Compound; Case; Theory; Remark; Frozen-atom removal energy (to take neutral AlF far away with every atom frozen) [eV]
reconstructed amorphous Al2O3 with OH, then OH replaced by F at 5.4 per nm²; recoil ejection of AlF from the surface, AlF pushed outward along the surface normal as a whole, 2 Al-O and 2 Al-F bonds to the substrate, Al 1.39 Å under the highest atom, 1.11 nm² surface cell, 0 K; RPBE on r²SCAN geometries; "not checked against measurements; a learned potential made the glass"; 10.47